Within HSE06 ΔSCF on r²SCAN+rVV10 geometries, a C atom (in a molecule with no bond to the surface; bonded to H and 2 C; one of 2 alike) of intact adsorbed pyrrole on amorphous HfO2 with 6.7 OH per nm² (coverage 0.84 per nm²) (remark: not checked against measurements; one small patch, and a learned potential made the glass) is found to have a core-level C 1s binding-energy shift (relative to C bonded to H and 2 C in gaseous pyrrole) of -0.80 eV.
The etch step (*Cl)2(*O)2AlCl → the surface without it + AlCl3(g) (AlCl3 leaving; once the site has reacted with 3 HCl) on bare α-Al2O3(1-102) (1.22 nm² cell) was studied in HSE06-D3(BJ)//r²SCAN+rVV10 (remark: not checked against measurements; other bonds change too), where its rxn energy (to sep. products) equals 3.13 eV.
the InN model cluster In(OH)2(H2O)-NHIn(OH)2(H2O) at the first transition state of its indium–nitrogen bond cleavage by H3PO4 in aqueous medium (3 further explicit waters, etchant at 1 mol/L, a path on which the metal first binds the new group; at this point: In-O forms) was studied in ωB97M-V/SMD//B3LYP-D4, where its bond order (Wiberg) of the nascent In–O bond equals 0.11.
Within DFT (r2SCAN), interfacial diffusion of W along the Ti-terminated Ir(111)–TiN(111) coincidence boundary (16:13 surface unit cells, twist angle 13.9°, in-plane strain in TiN of 0.8% and 0.8%) (remark: this method missed its lab check; an idealized interface; metastable, as the host can rebuild around the defect) is found to have a Q along [-101] (formation + migration) of 4.37 eV, a Q along [1-21] (formation + migration) of 4.37 eV, a change in diffusion activation energy from bulk to boundary (direction of lowest activation energy) of -0.49 eV and a Qgb − Qv + E_seg (minimum over directions, E_seg < 0 for segregation) of -0.24 eV.
The ligand transfer F* + TiCl4 → Cl* + TiFCl3, which hands Cl to a top Hf atom (originally bonded to 6 F; already with 1 Cl in place of as many F) on (100)-oriented HfF4 surface (1.52 nm² supercell) was studied in transition-state theory on r²SCAN+rVV10 (remark: this method missed its lab check on barriers; a lower path may exist; the barrier may be largely the molecule's release from another site; the products lie above the transition state), where its lg(r/s⁻¹) per free surface site at 150 °C, starting from the gas at a pressure of 1 Torr equals -1.7, its lg(r/s⁻¹) per free surface site at 250 °C, starting from the gas at a pressure of 1 Torr equals -1.3, its lg(r/s⁻¹) per free surface site at 350 °C, starting from the gas at a pressure of 1 Torr equals -1.0, its log10 of the rate coefficient in s⁻¹ for crossing the activation barrier from the adsorbed state, 150 °C equals 0.9, its log10 of the rate coefficient in s⁻¹ for crossing the activation barrier from the adsorbed state, 250 °C equals 3.2 and its log10 of the rate coefficient in s⁻¹ for crossing the activation barrier from the adsorbed state, 350 °C equals 4.9.
Within rev-vdW-DF2, SiH3 on Si-terminated Mo3Si(110) with 5.9 I atoms per nm² preadsorbed (supercell area of 1.35 nm²) (remark: an adsorbed state may be short-lived) is found to have a shortest adsorbate-surface Si-Si bond length of 2.37 Å, a shortest interfacial Si–Mo bond, adsorbate Si to surface Mo of 2.49 Å, a shortest interfacial H–Mo bond, adsorbate H to surface Mo of 1.78 Å and a max. Si-H bond length (adsorbate) of 1.81 Å.
Within r²SCAN on HSE06 geometries, Co(Ti) in rutile (TiO2) (charge -1, spin 2, about D2h symmetry, nucleus: Ti with 6 O at 1.94 to 1.99 Å, 3.55 Å from the atom with the most spin, mean of 4 alike) (remark: the ground state is unsure) is found to have a site spin magnetisation (Voronoi-cell integration) of 0.012 electrons.
Within r²SCAN+rVV10, w-GaN with 4.17% P on the anion sublattice (stress-free Ga48P2N46 supercell, coherent polarization reversal via the layered hexagonal structure) (remark: not checked against measurements) is found to have a ferroelectric switching energy barrier of 510.5 meV per formula unit, an E_reversed − E_initial (dopants fixed in place) of 0.0 meV per formula unit and a spontaneous polarization Ps (half the switched charge along c) of 131.7 μC/cm².